Calculated properties

When MgMoAu2 in P4/mmm (at the lattice parameters of MgMoIr2) is calculated with r²SCAN, the mean NN distance is 2.694 Å and the ⟨d⟩ from the Au site to its 12 NNs is 2.769 Å.
We ran HSE06 on Mn3ZnS2Te2 in Pm (+1.2% shear strain between [001] and [010]) and found that its mean NN distance is 2.481 Å, its minimum first-shell coordination distance d_min of Te is 2.617 Å and its longest center-to-vertex distance in the Te coordination polyhedron is 2.777 Å.
When MnCo2Sn in Fm-3m (+3% (001) biaxial strain, out-of-plane dimension fixed) is calculated with r²SCAN, the mean NN distance is 2.629 Å, the minimum first-shell coordination distance d_min of Mn is 2.629 Å and the longest center-to-vertex distance in the Mn coordination polyhedron is 2.629 Å.
When Cu3Sn4 in C2/m (shear strain of +1.12% between the [100] and [010] directions) is calculated with r²SCAN, the mean NN distance is 2.666 Å, the minimum first-shell coordination distance d_min of Cu is 2.647 Å and the longest center-to-vertex distance in the Cu coordination polyhedron is 2.837 Å.